Within ωB97M-V/SMD//B3LYP-D4 with no outer waters, [VO(H2O)5]²⁺ in aqueous solution (octahedral structure, 2S + 1 = 2) is found to have a V–O(oxo) Wiberg bond order of 2.19, a lowest V–O(H2O) WBI of 0.18 and a maximum V–OH₂ Wiberg bond index of 0.35.